## Hg₄CoNd (P2₁/m)
PBE results
cell length a: 4.322 Å
unit-cell parameter b: 7.772 Å
cell length c: 8.461 Å
angle β between the conventional lattice vectors a and c: 104.6 degrees